We ran r2SCAN on a (10-10)-oriented surface of PbPdYb [P-62m] (13.5 Å thick film) and found that its surface energy γ is 1.0 J/m².

When the (10-11) surface of MgHfO3 [R-3] (8.7 Å film) is calculated with SevenNet-l3i5 (machine-learned potential), the surface energy γ is 1.4 J/m².

We ran r2SCAN+SOC on SnPd6Ba2P [R-3m] (remark: doubtful: the average over energy may be far from the value at the Fermi level itself, and can even change the other way) and found that its near-Fermi-level density of states (DOS, window half-width ≈ 0.4 eV) is 0.368 states/eV per atom.

We ran r2SCAN+rVV10 on NiCu5 [P-3m1] and found that its near-Fermi-level density of states (DOS, window half-width ≈ 0.2 eV) is 0.403 states/eV per atom, its DOS spin polarization near EF is -18.47 % and its maximum local spin moment is 0.415 μ_B.

When GaInCo4Y4 [C2] is calculated with HSE06, the near-Fermi-level density of states (DOS, window half-width ≈ 0.4 eV) is 0.483 states/eV per atom, the DOS spin polarization near EF is -18.41 % and the maximum local spin moment is 1.935 μ_B.

When a (0001)-oriented surface of Ni9Pt2Mn [P-3m1] (6.2 Å thick film) is calculated with MACE-MPA-0 (machine-learned potential), the surface energy γ is 1.8 J/m².

When a (100)-oriented surface of Sc4AsTe3 [I4/mmm] (11.4 Å thick film) is calculated with LDA, the calculated electronic band gap is 0.0 eV.

We ran PBEsol on PtCo2 [Pnma] and found that its formation energy is 0.0 eV/atom.

We ran HSE06 on a 2D form of Co2TiSe3 [P2_1/m] (thickness 1 layer) (remark: doubtful) and found that its calculated electronic band gap is 0.5 eV.

We ran rev-vdW-DF2 on ScRh4 [I4/m] and found that its calculated electronic band gap is 0.0 eV.

When a substitutional Cu impurity at the Au site (next to 7 Al) in Al6Au3Co [P3m1] (sublattice concentration 1/12) is calculated with PET-OMat-S (machine-learned potential), the energy of substitution is 0.5 eV.

When a neutral Te monovacancy (site 5 of 7) in Zr3HfSeTe7 [Pm] (24-atom supercell, elemental reference states) is calculated with rVV10, the defect formation enthalpy ΔHf is 2.9 eV.